Calculated properties

Calculations on W2MoSe3STe2 (Cm) with PET-OMAD-S+D3(BJ) (machine-learned potential) yield a Hill shear modulus of 47.89 GPa, a Hill-averaged Young's modulus of 118.2 GPa, a maximum zone-centre phonon frequency ω_max of the modelled cell of 388.6 cm-1, a ΔE_mix vs. Cm W2MoS4Te2 and Cm W2MoSe4Te2 of -0.135 meV/atom and a polycrystalline Poisson's ratio ν (Hill average) of 0.234.